BeZnS2 [P-4m2], temperature: 300 by r²SCAN+rVV10 => c-axis lattice thermal conductivity at 300 K from the Boltzmann transport equation with r2SCAN 21.85 W/(m·K)
ZnAs2 [P41212], temperature: 300 by r²SCAN+rVV10 => c-axis lattice thermal conductivity at 300 K from the Boltzmann transport equation with r2SCAN 9.43 W/(m·K)
Al2BeSiN4 [I-4], temperature: 300, grain: 20 by r²SCAN => c-axis lattice thermal conductivity at 300 K from the Boltzmann transport equation with r2SCAN 123.32 W/(m·K)
Ti2Sc2Be2MgO10 [P2_1/c], temperature: 300 by r²SCAN => c-axis lattice thermal conductivity at 300 K from the Boltzmann transport equation with r2SCAN 7.55 W/(m·K)
gallium antimonide (GaSb), temperature: 300 by r²SCAN => c-axis lattice thermal conductivity at 300 K from the Boltzmann transport equation with r2SCAN 37.71 W/(m·K), lattice thermal conductivity enhancement on isotopic purification at 300 K (r2SCAN) 2.3 %; vs measured: thermal conductivity = 0.33 W/(cm K) (cubic, 300 K)
SnCdAgLiSe4 [I-4], temperature: 300 by r²SCAN => c-axis lattice thermal conductivity at 300 K from the Boltzmann transport equation with r2SCAN 1.47 W/(m·K)
SnZn16P12 [C2/c], temperature: 300 by r²SCAN => c-axis lattice thermal conductivity at 300 K from the Boltzmann transport equation with r2SCAN 0.68 W/(m·K)
Sc3CoO6 [R-3], temperature: 300 by r²SCAN => c-axis lattice thermal conductivity at 300 K from the Boltzmann transport equation with r2SCAN 18.19 W/(m·K)
barium diselenide (BaSe2) [C2/c], temperature: 300 by r²SCAN+rVV10 => c-axis lattice thermal conductivity at 300 K from the Boltzmann transport equation with r2SCAN 1.04 W/(m·K)
Lu2O2Se [P63/mmc], temperature: 300 by r²SCAN+rVV10 => c-axis lattice thermal conductivity at 300 K from the Boltzmann transport equation with r2SCAN 11.11 W/(m·K)
spinel zinc gallate, temperature: 300 by r²SCAN => c-axis lattice thermal conductivity at 300 K from the Boltzmann transport equation with r2SCAN 23.80 W/(m·K); vs measured: thermal conductivity = 22.13 W/(m K) (spinel, single crystal, 298 K)
PdAg2O3 [R32], temperature: 300 by r²SCAN => c-axis lattice thermal conductivity at 300 K from the Boltzmann transport equation with r2SCAN 2.00 W/(m·K)